K3TmV2O8 (P-3m1) was studied in r2SCAN, where its energy of formation equals -2.83 eV/atom.
RaCeN2 (No. 129) was studied in r2SCAN, where its energy of formation equals -1.17 eV/atom.
The (20-21) facet of WC-type TaAs was studied in r²SCAN+rVV10, where its surface energy equals 2.44 J/m2.
the Al3GaAsSb3/In2PAs heterostructure with a cation-first interface and +0.9% strain in In2PAs was studied in PBEsol, where its size of the barrier's strain equals 0.144 %.